Simulation summary

| Compound | Space group | Functional | Remark | Formation energy from the elements [eV/atom] |
|---|---|---|---|---|
| AlAgGeSe2S2 | No. 5 | MACE-MPA-0 (machine-learned potential) | - | -0.5 |
| K2SnPbF6 | Pm | rev-vdW-DF2 | doubtful: it includes the strain energy of another functional's geometry | -2.6 |